DFT results

When rhombohedral Lu2FeAl3 (space group R-3m) is calculated with DFT (LDA) (remark: doubtful: it includes the strain energy of another functional's geometry), the ΔH_f is -0.40 eV atom⁻¹.
We ran DFT (r2SCAN) on hexagonal Ca2SeTe (space group P-6m2) and found that its ΔH_f is -2.03 eV atom⁻¹.
We ran DFT-PBE on trigonal Sn2Hg3Zn3S8 (space group P3m1) and found that its ΔH_f is -0.34 eV atom⁻¹.
When tetragonal SrHg2As2 (space group I4/mmm) is calculated with DFT (LDA) (remark: doubtful: it includes the strain energy of another functional's geometry), the ΔH_f is -0.39 eV atom⁻¹.